The reaction Si-H + H2O → Si-OH + H2 of one molecule with one Si-H bond in silicon-rich amorphous SiN:H containing 13 at.% hydrogen (modeled as Si<sub>52</sub>N<sub>56</sub>H<sub>16</sub>) (average of 3 typical bonds) was studied in r²SCAN on r²SCAN+rVV10 geometries (remark: the same calculation in r2SCAN+rVV10 missed its lab check on reaction energies; the glass is a bond-switching model), where its final-state energy relative to the free reactant molecule and pristine glass (by-product in the gas phase, negative if exoergic) equals -0.98 eV.
Within optB88-vdW//rev-vdW-DF2, CH<sub>3</sub>C(O)<sub>2</sub>CHC(CH<sub>3</sub>)O* → acac* + O* on the Ir(211) surface (acac: acetylacetonate) (remark: not checked against measurements) is found to have a reaction energy for separately adsorbed reactants and products of -1.19 eV.
Within rev-vdW-DF2//r²SCAN+rVV10, the reaction [C4H9N]H* + HfCp(NMe2)3 → [C4H9N]Hf(C5H5)(NMe2)2* + HNMe2 (HfCp(NMe2)3 = (cyclopentadienyl)tris(dimethylamido)hafnium) at a full inhibitor layer of butylamine (bound by BuNH2 + OH* → C4H10N* + H2O; 4.2 per nm²) on a-HfO<sub>2</sub> slab with 6.7 surface OH per nm² (1.19 nm² surface unit cell) (remark: not checked against measurements; one patch of a glass that a learned potential made) is found to have a reaction energy to the adsorbed products, relative to the separated reactants of 1.73 eV and a reaction energy between isolated reactants and isolated products of 1.21 eV.
Within rev-vdW-DF2//r²SCAN+rVV10, the reaction H* + H* → H2(g) (recombinative desorption) at facing atoms of two dimer rows (Ge-H and Ge-H) on H-terminated Si(001)-(2×1) (surface cell area 2.36 nm²) (remark: not checked against measurements) is found to have a reaction energy including product desorption of 1.64 eV.
the surface reaction Ti(NH)Cl<sub>4</sub>_ads → Ti(NH)Cl<sub>3</sub>_ads + Cl_ads on TiN(100), N/Ti termination was studied in RPBE//rev-vdW-DF2 (remark: this method puts whole depositions too far uphill), where its reaction energy for separately adsorbed reactants and products equals -0.71 eV.
the reaction Ru(cod)(CO)3* → Ru(CO)3* + cod* on Ru(0001) (cod: 1,5-cyclooctadiene) was studied in RPBE//rev-vdW-DF2 (remark: this method puts whole depositions too far uphill; a ligand is bound by another atom than usual), where its reaction energy for separately adsorbed reactants and products equals 0.02 eV.
Within r²SCAN+rVV10, the reaction Ru(EtCp)2 → C14H17Ru* + H* (by C-H scission, on the surface's metal atoms; Ru(EtCp)2 = bis(ethylcyclopentadienyl)ruthenium) at a full inhibitor layer of (dimethylamino)trimethylsilane (bound by SiMe3(NMe2) + H* → SiC3H9* + C2H7N; 2.5 per nm²), less one molecule per cell, on OH-terminated disordered RuO<sub>2</sub> layer on Ru(0001) at 3.8 OH/nm², modelling native ruthenium oxide (1.57 nm² surface unit cell) (remark: not checked against measurements; one patch of a glass that a learned potential made; other bonds change too) is found to have a reaction energy to the adsorbed products, relative to the separated reactants of -0.50 eV.
the reaction MoBr4* + Si* → MoBr3* + SiBr* on Mo/Si-terminated tetragonal MoSi2(110) was studied in optB88-vdW//rev-vdW-DF2 (remark: this method puts whole depositions too far uphill), where its reaction energy for separately adsorbed reactants and products equals 0.77 eV.
Within rev-vdW-DF2//r²SCAN+rVV10, the reaction O-[C3H9Si]* + Ta(NMe2)5 → O-Ta(NMe2)4* + [C3H9Si]NMe2 (Ta(NMe2)5 = pentakis(dimethylamido)tantalum) at a full inhibitor layer of (dimethylamino)trimethylsilane (bound by SiMe3(NMe2) + H* → SiC3H9* + C2H7N; 0.7 per nm²) on methylated amorphous SiO<sub>2</sub> as a model for SiOCH, with 2.8 Si–CH<sub>3</sub> nm⁻² and 1.4 OH nm⁻² (1.45 nm² surface unit cell) (remark: not checked against measurements; one patch of a glass that a learned potential made; the separated products may be too high; the slab may have a lower form) is found to have a reaction energy between isolated reactants and isolated products of -0.40 eV.
MoOF<sub>3</sub>(ads) → MoOF<sub>2</sub>(ads) + F(ads) on the Mo(110) surface was studied in optB88-vdW//rev-vdW-DF2 (remark: this method puts whole depositions too far uphill), where its reaction energy for separately adsorbed reactants and products equals -0.16 eV.
the reaction Al(N(CH3)2)3* + RhF6* → Al(N(CH3)2)3F* + RhF5* on Al/Rh-terminated RhAl(110) was studied in rev-vdW-DF2 (remark: this method puts whole depositions too far uphill), where its reaction energy for separately adsorbed reactants and products equals -3.72 eV.
Within rev-vdW-DF2, surface dissociation of SiH* to H* + Si* on Rh(211) precovered by silicon (20.6 atoms nm⁻²) (1.07 nm² surface supercell) (remark: not checked against measurements; the surface itself rearranges; the layer rearranges into a lower form than its reference; an adsorbed state may be short-lived; the layer has a lower arrangement that the search missed) is found to have a reaction energy for separately adsorbed reactants and products of 0.21 eV.